Computed values

crystal & symmetry & method & QP renormalization factor Z_VBM & Z factor at the conduction band edge \\
\hline
monoclinic La₂O(CN₂)₂ & #15 & GW (G0W0@r²SCAN) & 0.78 & 0.81 \\
monoclinic TiGe₂O₆ & #15 & GW (G0W0@r²SCAN) & 0.76 & 0.75 \\